Calculations on electrons in elemental bismuth-I with HSE06 with spin–orbit coupling yield a Seebeck coefficient S at T = 600 K and doping concentration 1e+18 cm⁻³ of -50 μV/K, a Seebeck coefficient S at T = 600 K and doping concentration 1e+19 cm⁻³ of -69 μV/K, a Seebeck coefficient S at T = 600 K and doping concentration 1e+20 cm⁻³ of -84 μV/K and a Seebeck coefficient S at T = 600 K and doping concentration 1e+21 cm⁻³ of -81 μV/K.

Calculations on holes in ErB2C2 (P4/mbm) with DFT-HSE06 yield a Seebeck coefficient S at T = 600 K and doping concentration 1e+18 cm⁻³ of -9 μV/K, a Seebeck coefficient S at T = 600 K and doping concentration 1e+19 cm⁻³ of -9 μV/K, a Seebeck coefficient S at T = 600 K and doping concentration 1e+20 cm⁻³ of -9 μV/K and a Seebeck coefficient S at T = 600 K and doping concentration 1e+21 cm⁻³ of -10 μV/K.